Within DFT-PBEsol, rhombohedral ErKTe2 in R-3m is found to have a ⟨v_F⟩ of 0.540 10⁵ m/s, a DOS spin polarization near E_F of -86.78 % and a highest spin magnetic moment among all atomic sites of 2.659 μ_B.